r²SCAN predicts that C on O's site next to interstitial H in monoclinic HfO2 (P21/c) (charge +3, at a 3-fold site of O, C1 symmetry, local vibrational mode: the 3rd highest of 5, a bend or wag of H across its bond to C) has a share of the mode's kinetic energy (on the defect's H) of 0.82, a share of the mode's kinetic energy (on the defect's C) of 0.11 and a share of the mode's kinetic energy (on an O 1.45 Å from the defect's C) of 0.06. r²SCAN predicts that the nitrogen interstitial (Nᵢ) in α-quartz silicon dioxide (P3₂21) (charge +1, C1 symmetry, local vibrational mode: the only one, mainly a stretch of O-N) has a share of the mode's kinetic energy (on the defect's N) of 0.52, a share of the mode's kinetic energy (on an O 1.21 Å from the defect's N) of 0.47 and an angle of the motion from the c axis (for the defect's N) of 73 degrees. r²SCAN gives antisite carbon on the silicon sublattice next to the oxygen interstitial (C(Si)–Oᵢ) in 4H-carborundum (P6₃mc) (4H polytype, charge 0, C1 symmetry, local vibrational mode: the 5th highest of 6, in a phonon gap) a share of the mode's kinetic energy (on a C 1.41 Å from the defect's O) of 0.02. r²SCAN predicts that interstitial N in wurtzite GaN (P63mc) (charge +2, C1 but nearly Cs symmetry, local vibrational mode: the 3rd highest of 3, an asymmetric Ga-N-Ga stretch, in a phonon gap) has a share of the mode's kinetic energy (on the defect's N) of 0.71, a share of the mode's kinetic energy (on a Ga 2.07 Å from the defect's N) of 0.05, a share of the mode's kinetic energy (on a Ga 2.10 Å from the defect's N) of 0.04 and an angle of the motion from the c axis (for the defect's N) of 37 degrees. r²SCAN gives carbon incorporated on the silicon sublattice next to a nitrogen vacancy (C(Si)–V(N)) in beta-trisilicon tetranitride (charge +3, Cs symmetry, local vibrational mode: the highest of 2, mainly a stretch of N-C) a share of the mode's kinetic energy (on the defect's C) of 0.63, a share of the mode's kinetic energy (on an N 1.38 Å from the defect's C) of 0.22, a share of the mode's kinetic energy (on an N 1.40 Å from the defect's C, the higher in share of 2 such) of 0.03, a share of the mode's kinetic energy (on an N 1.40 Å from the defect's C, the lower in share of 2 such) of 0.03 and an angle of the motion from the c axis (for the defect's C) of 89 degrees. r²SCAN predicts that S on Si's site next to interstitial O in diamond cubic Si (Fd-3m) (charge 0, Cs symmetry, local vibrational mode: the highest of 2, an asymmetric Si-O-Si stretch) has a share of the mode's kinetic energy (on the defect's O) of 0.79, a share of the mode's kinetic energy (on a Si 1.65 Å from the defect's O) of 0.15, a share of the mode's kinetic energy (on a Si 1.70 Å from the defect's O) of 0.06 and an angle of the motion from a ⟨110⟩ direction (for the defect's O) of 6 degrees. r²SCAN predicts that carbon incorporated on the oxygen sublattice next to the hydrogen interstitial (C(O)–Hᵢ) in beta-gallia (C2/m) (charge -1, at a 3-fold site of O, Cs symmetry, local vibrational mode: the 2nd highest of 4, a bend or wag of H across its bond to C) has a share of the mode's kinetic energy (on the defect's H) of 0.55 and a share of the mode's kinetic energy (on the defect's C) of 0.41.